We ran harmonic transition-state theory on RPBE//rev-vdW-DF2 on the step WO(OH)* + H* → WO* + H2O* on the Si-terminated (112) facet of the tetragonal phase of WSi2 (remark: the saddle is only one stage's, and another may be higher; DFT didn't follow the whole path) and found that its log₁₀(k_1/s⁻¹), forward step, per site with θ = 1 for each adsorbed reactant, T = 200 °C is -7.6, its log₁₀(k_1/s⁻¹), forward step, per site with θ = 1 for each adsorbed reactant, T = 300 °C is -4.1, its log₁₀(k_1/s⁻¹), forward step, per site with θ = 1 for each adsorbed reactant, T = 400 °C is -1.7 and its log10(k_rev/s⁻¹) at 300 °C, per site at unit coverages is 5.2. We ran DFT (PBEsol) on Hf0.5Zr0.5O2:Cr (Pca2₁, 6.25% cation-site substitution, 1.56% of O sites vacant for charge balance) (0 GPa, Hf15Zr15Cr2O63 quasirandom supercell, single configuration) (remark: not checked against measurements) and found that its VRH bulk modulus is 201 GPa and its G_H is 98 GPa.